First-principles data

Within r²SCAN, a (110)-oriented V₇Ge surface [Pm3̄] (top layer 2 V, then 2 V and 2 V) is found to have a work function of 3.80 eV. a (100)-oriented Zr₄GeP surface [P4/mcc] (top layer Zr, then P) was studied in r²SCAN, where its work function equals 2.87 eV. Within r²SCAN, a (101̄0)-oriented Pt₂In₃ surface [P3̄m1] (top layer a half-occupied layer of In, then PtIn) is found to have a work function of 4.31 eV. a (001)-oriented La₃AgZn₂ surface [P4/mmm] (top layer Ag, then La) was studied in r²SCAN, where its work function equals 4.04 eV. a (101̄1)-oriented Ba₂LaFe₃O₉ surface [P3̄m1] (top layer a half-occupied layer of FeO₂, then Ba) was studied in r²SCAN, where its work function equals 3.93 eV. a (100)-oriented Hf₃Zn₃N surface [Fd3̄m] (top layer 4 Hf, then Hf) was studied in r²SCAN, where its work function equals 3.66 eV. a (100)-oriented L21 Cu₂TiAl surface (top layer 2 Cu, then TiAl) was studied in r²SCAN, where its work function equals 4.59 eV. Within r²SCAN, a (111)-oriented Heusler TmAu₂In surface [Fm3̄m] (top layer In, then Au) is found to have a work function of 4.40 eV. Within r²SCAN, the (100) surface of Y2Cr2C3 [C2/m] (ending in Y over Cr) is found to have a work function of 3.49 eV. a (110)-oriented LaSn surface [Cmcm] (top layer La, then Sn) was studied in r²SCAN, where its work function equals 2.20 eV. The (010) surface of Fe8Al2Si [C2/m] (ending in Fe8Al2Si over Fe8Al2Si) was studied in r²SCAN, where its work function equals 4.70 eV. a (201̄)-oriented RuSi surface [C2/m] (top layer Si, then Ru) was studied in r²SCAN, where its work function equals 4.79 eV. Within r2SCAN+rVV10, a (041)-oriented AuTaTe₅ surface [Cmcm] (top layer Te (out of TaTe), then Te, Au, Te, Te, Ta (out of TaTe) and AuTe₂) is found to have a work function of 4.50 eV. Within r²SCAN, a (103)-oriented Ir₂ZnB₂ surface [I4/mmm] (top layer B, then Ir) is found to have a work function of 4.44 eV. Within r²SCAN, a (010)-oriented orthorhombic CrB surface (top layer Cr, then B) is found to have a work function of 4.34 eV. When CrB (Cmcm) is measured, the work function is 3.03 eV (298 K). Within r²SCAN, a (201̄)-oriented Ca₂NiPtO₆ surface [C2/m] (top layer a half-occupied layer of Ni, then 2 O) is found to have a work function of 4.55 eV. a (011)-oriented Y₂Ru₂In surface [Immm] (top layer a half-occupied layer of In, then YRu) was studied in r²SCAN, where its work function equals 3.78 eV. Within r²SCAN, a (101)-oriented Nb₂MoRh surface [P4/mmm] (top layer a half-occupied layer of Mo, then Nb) is found to have a work function of 3.75 eV. Within r2SCAN+rVV10, a (101̄2)-oriented CaAgBi surface [P6₃mc] (top layer a half-occupied layer of Ag, then Bi) is found to have a work function of 3.87 eV. a (101)-oriented YCr₄Al₈ surface [I4/mmm] (top layer a half-occupied layer of Al, then YCr₂Al₂) was studied in r²SCAN, where its work function equals 3.99 eV. Within r²SCAN, a (010)-oriented MgTi₃V₅O₁₆ surface [P1] (top layer a half-occupied layer of O, then O) is found to have a work function of 4.63 eV. a (102)-oriented EuIrAl₄Si₂ surface [P4/mmm] (top layer Al, then Si) was studied in r²SCAN, where its work function equals 4.32 eV. a (001)-oriented Sc₃Ir₄Al surface [Pmmm] (top layer ScIr, then IrAl) was studied in r²SCAN, where its work function equals 4.16 eV. The (010) surface of Y2CoB10 [Pbam] (ending in 2 B over Y) was studied in r²SCAN, where its work function equals 3.93 eV. Within r²SCAN, a (021)-oriented ScRhGa₂ surface [Cmcm] (top layer Sc, then Ga) is found to have a work function of 3.83 eV. Within r²SCAN, a (001)-oriented FeNiRh₄Al₂ surface [P4/mmm] (top layer NiAl, then 2 Rh) is found to have a work function of 3.89 eV. Within r²SCAN, the (0001) surface of SrAg5 [P6/mmm] (ending in SrAg2 over 3 Ag) is found to have a work function of 3.58 eV. Within r²SCAN, the (010) surface of LaAu [Cmcm] (ending in La over Au) is found to have a work function of 2.72 eV. Within r²SCAN, the (110) surface of Cu2ZnSnSe4 [I-42m] (ending in Cu2Se2 over ZnSnSe2) is found to have a work function of 5.53 eV. The (111) surface of ScPdPtGa [F-43m] (ending in Pd over Ga) was studied in r²SCAN, where its work function equals 4.30 eV. Within r²SCAN, a (201)-oriented Th₂FeB₁₀ surface [Pbam] (top layer 2 B, then B) is found to have a work function of 3.80 eV. The (001) surface of SrLaPt2 [Amm2] (ending in La over Pt) was studied in r²SCAN, where its work function equals 2.66 eV.